First-principles data

With PBEsol, we obtain for WTaCN in Pm (+1.5% biaxial strain in the (001) plane) a near-Fermi-level density of states (DOS, window half-width ≈ 0.4 eV) of 0.306 states/eV per atom, an energy relative to the unstrained structure of 11.17 meV/atom and a half-trace of the in-plane stress tensor (compression negative) of 10.95 GPa.
With revPBE, we obtain for TiCrCN in Cm, No. 8 (+2.4% uniaxial strain along [010]) a near-Fermi-level density of states (DOS, window half-width ≈ 0.4 eV) of 0.260 states/eV per atom and a maximum site-projected spin moment of 1.931 Bohr magnetons.
With PBE, we obtain for scandium ruthenium nitride (Sc5RuN6) in P-3m1, No. 164 a near-Fermi-level density of states (DOS, window half-width ≈ 0.4 eV) of 0.292 states/eV per atom.
With LDA, we obtain for δ-MoN in P63mc (-1% biaxial strain in the (0001) plane) a near-Fermi-level density of states (DOS, window half-width ≈ 0.4 eV) of 0.406 states/eV per atom, an energy relative to the unstrained structure of 3.872 meV/atom and a half-trace of the in-plane stress tensor (compression negative) of -6.771 GPa.
With revTPSS, we obtain for Ga2PCl in P3m1, No. 156 a near-Fermi-level density of states (DOS, window half-width ≈ 0.4 eV) of 0.151 states/eV per atom.
Calculations on indium copper oxide (InCuO) in Cmme, No. 67 with PBEsol+U yield a near-Fermi-level density of states (DOS, window half-width ≈ 0.4 eV) of 0.129 states/eV per atom.
Calculations on titanium palladium silicide (TiPdSi2) in Pmc2_1, No. 26 (+1% biaxial strain in the (010) plane) with PBE yield a near-Fermi-level density of states (DOS, window half-width ≈ 0.4 eV) of 0.551 states/eV per atom, an energy relative to the unstrained structure of 1.438 meV/atom and a half-trace of the in-plane stress tensor (compression negative) of 1.462 GPa.
Calculations on hafnium tungsten oxide (HfWO4) in Pc, No. 7 with PW91 yield a near-Fermi-level density of states (DOS, window half-width ≈ 0.4 eV) of 0.340 states/eV per atom.
With PBEsol, we obtain for Au2PdSn3 in R-3c a near-Fermi-level density of states (DOS, window half-width ≈ 0.4 eV) of 0.342 states/eV per atom.
With rVV10, we obtain for Cd3Sn2MgO6 in P4mm (remark: doubtful) a near-Fermi-level density of states (DOS, window half-width ≈ 0.4 eV) of 0.082 states/eV per atom.
With PBE, we obtain for hafnium zirconium nitride (HfZr5N6) in Pmmm, No. 47 (+5.4% shear strain between [010] and [100]) a near-Fermi-level density of states (DOS, window half-width ≈ 0.4 eV) of 0.304 states/eV per atom.
Calculations on ruthenium platinum nickel germanide (Ru3PtNi3Ge4) in P3m1, No. 156 (-0.75% biaxial strain in the (0001) plane) with PBE yield a near-Fermi-level density of states (DOS, window half-width ≈ 0.4 eV) of 0.710 states/eV per atom.
Calculations on Zr4Nb2C3N3 in P-3m1 (P-3m1 order with 17% unlike pairs) with PBEsol yield a near-Fermi-level density of states (DOS, window half-width ≈ 0.4 eV) of 0.282 states/eV per atom and an energy relative to the P-3m1 ordering with 33% unlike pairs of 9.875 meV/atom.
With optB88-vdW, we obtain for ZrTaAlC in P3m1 a near-Fermi-level density of states (DOS, window half-width ≈ 0.4 eV) of 0.364 states/eV per atom.
Calculations on TaWMo2Se8 in P3m1 (-2% biaxial strain in the (0001) plane) with GFN1-xTB (tight binding) yield a near-Fermi-level density of states (DOS, window half-width ≈ 0.4 eV) of 0.297 states/eV per atom, an energy relative to the unstrained structure of 8.513 meV/atom and a half-trace of the in-plane stress tensor (compression negative) of -3.628 GPa.
Calculations on the W-Mo-Co compound W3Mo3Co7 in R3m, No. 160 with PBEsol yield a near-Fermi-level density of states (DOS, window half-width ≈ 0.4 eV) of 1.099 states/eV per atom, a spin polarisation in the vicinity of the Fermi level of -3.19 % and a maximum site-projected spin moment of 0.675 Bohr magnetons.